| Formula | Symmetry | Case | Theory | Result |
|---|---|---|---|---|
| rock-salt SrS | Fm-3m | +0.5% uniaxial strain along [001] | MACE-MPA-0 (machine-learned potential) | E(ε) − E(0) 0.217 meV atom⁻¹; uniaxial stress (+ tensile, − compressive) 0.491 GPa |
| zinc-blende CdSe | F-43m | -0.5% biaxial strain in the (001) plane | bond-order (force field) | E(ε) − E(0) 0.358 meV atom⁻¹; direction-averaged in-plane stress σip (positive for tension) -0.347 GPa |
| alpha-Sn | - | (110) biaxial strain, ε = +1.5% | PET-OMAD-S (machine-learned potential) | E(ε) − E(0) 3.682 meV atom⁻¹; direction-averaged in-plane stress σip (positive for tension) 1.086 GPa |
| K2PdC2 | P-3m1 | uniaxially strained by +1% along [0001] | PET-OMAD-S (machine-learned potential) | E(ε) − E(0) 1.849 meV atom⁻¹; uniaxial stress (+ tensile, − compressive) 2.486 GPa |